Calculated properties

When a tetragonal FePt4(100) slab (space group I4/m, tetragonal) (12.2 Å thin film) is calculated with HSE12s, the WF is 5.04 eV.

We ran vdW-DF2 on a tetragonal CaNiO3(100) slab (space group I4/mcm, tetragonal) (10.1 Å thin film) (remark: doubtful) and found that its WF is 6.22 eV.

When a 2D sheet of Si2Te is calculated with WC, the WF is 3.84 eV.

When a monoclinic Zr3Ta2C5(100) slab (space group C2/m, monoclinic) (18.7 Å thin film) is calculated with HSE, the WF is 4.70 eV.